Computed values

We ran r²SCAN on the N$_\text{O}$–N$_\text{O}$ center in A-type La$_2$O$_3$ (charge state +4, 4-coordinated O site, C$_i$ but close to C_2h symmetry) and found that its nitrogen–nitrogen bond distance in the defect centre is 1.114 Å and its total magnetic moment (spin contribution) is 0 μB.